DFT results

r2SCAN predicts that NaYSnF6 (P3) has a theoretical density of 4.82 g cm⁻³ and an atomisation energy per atom of 4.95 eV atom⁻¹.